We ran r2SCAN meta-GGA on cubic Sn3Y and found that its Y 4d PDOS at EF (states/eV/Y atom) is 0.59, its Sn 5s PDOS at EF (states/eV/Sn atom) is 0.12 and its Sn 5p PDOS at EF (states/eV/Sn atom) is 0.45.

We ran r2SCAN meta-GGA on tetragonal Al5Rh4Ru (#123) and found that its Ru 4d PDOS at EF (states/eV/Ru atom) is 0.59, its Rh 4d PDOS at EF (states/eV/Rh atom) is 0.26 and its Al 3p PDOS at EF (states/eV/Al atom) is 0.093.

When orthorhombic Ba4P (#43) is calculated with r²SCAN+rVV10, the Ba 5d PDOS at EF (states/eV/Ba atom) is 0.24 and the P 3p PDOS at EF (states/eV/P atom) is 0.044.

We ran r2SCAN meta-GGA on cubic PtNiMg2 (#225) and found that its Ni 3d PDOS at EF (states/eV/Ni atom) is 0.55 and its Pt 5d PDOS at EF (states/eV/Pt atom) is 0.17.